Calculated properties

Within DFT-r2SCAN, zinc at the coincidence-lattice interface of iridium (111) with the nitrogen-terminated (111) face of TiN (solute coverage 1 atom per 1.02 nm², 16:13 coincidence cell, 13.9° rotation, TiN strained 0.8% and 0.8%) (remark: not checked against measurements; an idealized interface, with no sites tried inside the TiN) is found to have a min E_seg vs. substitutional solute in bulk Ir (E_seg < 0: segregation favored) of -0.84 eV.

P at the coincidence interface of Ir(111) with N-terminated wurtzite AlN(000-1) (substituting for Ir 3.1 Å from the interface plane, one solute atom per 0.77 nm², matched at 4:3 surface cells, rotated by 30°, AlN strained by 1% and 1%) was studied in DFT-r2SCAN (remark: not checked against measurements; an idealized interface, with no sites tried inside the AlN), where its energy change on moving the solute from a substitutional site in bulk Ir to the segregation site equals -1.08 eV.

Ru segregated at the Σ9 (221)[1-10] symmetric tilt grain boundary in fcc Ir (Ir-site substitution at the loosest site, GB area per solute 0.89 nm²) was studied in DFT-r2SCAN (remark: this method missed its lab check), where its energy change on moving the solute from a substitutional site in bulk Ir to the segregation site equals 0.09 eV.